| crystal | symmetry | system | functional | remark | result |
|---|---|---|---|---|---|
| MgV₄O₈ | C2 | - | r²SCAN+U | - | net magnetic moment μ 0.00 μB per atom |
| SrNiGe₃ | I4mm | dilute Ga impurity | DFT-r2SCAN | it replaces Ge; with a chemical potential of -0.12 eV for the replaced atom | ΔH_sol (elemental solute reference) -0.21 eV |
| sulvanite Cu3NbTe4 | P-43m | - | r²SCAN+rVV10 | - | distance between the nearest copper and tellurium atoms 2.59 Å; distance between the nearest niobium and tellurium atoms 2.65 Å |
| cinnabar-type mercury selenide | - | Ag_Hg | DFT-HSE06 | further charges may be stable | (-1/+1) transition level above the valence band 0.39 eV; (-1/+1) transition level below the conduction band 1.03 eV |
| ZnGa₃ON₃ | P1 | Va_Ga, site at 0.5 0.0 0.51, multiplicity 1, Wyckoff letter a | r²SCAN with HSE06 band edges | further charges may be stable | number of unpaired electrons in the +3 charge state 0.00; number of unpaired electrons in the +1 charge state 0.00; number of unpaired electrons in the 0 charge state 1; number of unpaired electrons in the -1 charge state 2; number of unpaired electrons in the -2 charge state 1 |
| CrTaF₆ | I4/mmm | (112) face, terminated by a half layer of F over F | DFT-r2SCAN | - | depth of empty surface states below the conduction band minimum 0.25 eV; mean in-plane tensile surface stress 0.3 N/m |
| bixbyite In2O3 | Ia-3 | Ba on In's site, site 8a at 0 0 0 | r²SCAN with HSE06 band edges | - | number of unpaired electrons in the +2 charge state 1; number of unpaired electrons in the 0 charge state 1; number of unpaired electrons in the -1 charge state 0.00 |
| FeₓMn₁₋ₓB₄ (x = 0.25) | Pnnm | configurationally random alloy | DFT-r2SCAN | - | volume per atom 7.2 Å³/atom |
| alpha-B | R-3m | (10-14) surface, ending in B over B, from the bulk band edges | DFT-r2SCAN | - | CBM depth below vacuum 3.74 eV |
| MoP | P-6m2 | dilute Mn solute | DFT-r2SCAN | it replaces Mo; with a chemical potential of -1.16 eV for the replaced atom | ΔH_sol (elemental solute reference) -0.21 eV |
| Ba₂SrO₃ | Immm | Va_Sr | r²SCAN with HSE06 band edges | further charges may be stable | (-2/-1) double acceptor level above the valence band 0.88 eV; (-2/-1) double acceptor level below the conduction band 2.67 eV |
| ScTaO₄ (scandium tantalate) | Pnc2 | neutral Va_Ta, tantalum-rich environment | DFT-r2SCAN | - | unrelaxed formation energy E_f 19.85 eV; change in total magnetic moment 1 μB |
| MgSb₂O₄ | P4₂/mbc | Te_Sb, Δμ at the growth limit of lowest defect ΔHf | r²SCAN with HSE06 band edges | - | ΔEf(q = +1) with the Fermi energy at the VBM -0.60 eV; ΔEf(q = 0) with the Fermi energy at the VBM 1.94 eV; ΔEf(q = -1) with the Fermi energy at the VBM 4.67 eV; ΔEf(q = -2) with the Fermi energy at the VBM 8.10 eV; ΔEf(q = -3) with the Fermi energy at the VBM 11.22 eV |
| Na₃Tm₂InSe₆ | C2/m | Va_Na, 4g (0, 0.33, 0) | DFT-HSE06 | further charges may be stable; 4f levels left out | (-1/+1) transition level above the valence band 0.17 eV; (-1/+1) transition level below the conduction band 2.03 eV |
| spinel Y₂MgS₄ | - | Sᵢ | r²SCAN with HSE06 band edges | - | number of unpaired electrons in the +2 charge state 0.00; number of unpaired electrons in the +1 charge state 1; number of unpaired electrons in the 0 charge state 0.00; number of unpaired electrons in the -2 charge state 0.00 |
| Sc₃MoO₇ | C222₁ | (110) face, terminated by O over 2 O and 2 Sc, from the bulk band edges | DFT-HSE06 | - | valence band maximum below the vacuum level 5.77 eV |
| Ag3PdBr8 | R-3m | - | r²SCAN+rVV10 | - | silver site moment 0.15 μB; palladium site moment 0.17 μB |
| BaCaCuF₆ | Imma | (010) face, terminated by a half layer of F over BaCaF₂, from the bulk band edges | DFT-r2SCAN | - | CBM depth below vacuum 4.85 eV |
| CaGa₄O₇ | C2/c | (110) face, terminated by O over Ga and O, from the bulk band edges | DFT-r2SCAN | - | CBM depth below vacuum 3.56 eV |
| WMoS4 | P-6m2 | W vacancy, in the growth that favours it most | r²SCAN+rVV10 with HSE06 band edges | - | formation energy (EF = Eg/2) 3.83 eV |
| AgMg₂InSe₄ | Cm | (110) face, terminated by Se over Mg, from the bulk band edges | DFT-HSE06 | - | valence band maximum below the vacuum level 5.41 eV |
| Th2O(PO4)2 | Cmce | (201) surface, ending in O (out of ThO) over half a plane of O, OP, Th (out of ThO) and O | DFT-r2SCAN | - | energy of occupied surface states above the valence band maximum 1.22 eV; depth of empty surface states below the conduction band minimum 0.36 eV; mean in-plane tensile surface stress 0.7 N/m |
| MgSiP₂ (magnesium silicon phosphide) | Pna2₁ | Si_Mg | DD-RSH-CAM | further charges may be stable | (+1/+2) double donor level above the valence band 1.39 eV; (+1/+2) double donor level below the conduction band 1.33 eV; (0/+1) donor level above the valence band 1.67 eV; (0/+1) donor level below the conduction band 1.05 eV |
| Ti₂FePtSb₂ | I4̄2d | Va_Ti | r²SCAN with HSE06 band edges | further charges may be stable | (-4/-3) transition level above the valence band 1.02 eV; (-4/-3) transition level below the conduction band 0.57 eV |
| La₂NCl₃ | Ibam | (011) face, terminated by La over Cl, from the bulk band edges | DFT-HSE06 | - | valence band maximum below the vacuum level 5.43 eV |
| cubic Sc2O3 | Ia-3 | F on O's site next to a vacancy of Sc | DFT-r2SCAN | the host may rearrange around F_O–v_Sc(+1) | metastable (0/+1) donor level above the valence band 1.02 eV |
| Na₂Cu₄S₃ | C2/m | Va_Na, Wyckoff 4i, x = 0.31, y = 0, z = 0.16, growth conditions giving the defect its lowest formation energy | r²SCAN with HSE06 band edges | - | formation energy (EF = Eg/2) 0.16 eV |
| A-lanthanum oxide | - | Ir_La | r²SCAN with HSE06 band edges | - | number of unpaired electrons in the +4 charge state 2; number of unpaired electrons in the +3 charge state 3; number of unpaired electrons in the +2 charge state 2; number of unpaired electrons in the +1 charge state 3; number of unpaired electrons in the 0 charge state 2; number of unpaired electrons in the -1 charge state 1 |
| Te₄O₉ | R3̄ | neutral Va_O, at (0.02, 0.17, 0.26), Wyckoff 18f, μ_O at the O-rich limit | r²SCAN+rVV10 | - | ΔEf 2.12 eV |
| AlSe (aluminum monoselenide) | P6₃/mmc | - | r²SCAN+rVV10 | - | vertical distance between the top and bottom atoms of a layer 4.87 Å; monolayer strain on release from the crystal 0.0 %; centre-to-centre layer separation in the crystal 8.24 Å; closest interlayer contact distance 4.01 Å |
| Al₄SbAs₃ | P4̄3m | (100) face, terminated by a half layer of SbAs over 2 Al | r²SCAN+rVV10 | - | shift of the outer Sb atoms toward the vacuum, relative to the slab midplane 0.17 Å; shift of the outer As atoms toward the vacuum, relative to the slab midplane -0.04 Å |
| cubic yttrium oxide | Ia3̄ | Si_Y–Si_Y center | DFT-HSE06 | the host may rearrange around Si_Y–Si_Y(0) | metastable (0/+1) donor level above the valence band 4.20 eV; metastable (0/+1) donor level below the conduction band 1.45 eV; metastable (-1/0) acceptor level above the valence band 5.10 eV; metastable (-1/0) acceptor level below the conduction band 0.56 eV |